Simulation summary

1. Au4C6Se5S in P1: HSE06 hybrid DFT (remark: doubtful: it includes the strain energy of another functional's geometry) energy relative to the composition-weighted average of Au2C3S3 and Au2C3Se3 in their P-1 forms -1.978 meV/atom
2. Au4C6Se3S3 in #1: r2SCAN meta-GGA (remark: doubtful: it includes the strain energy of another functional's geometry) energy relative to the composition-weighted average of Au2C3S3 and Au2C3Se3 in their P-1 forms 1.469 meV/atom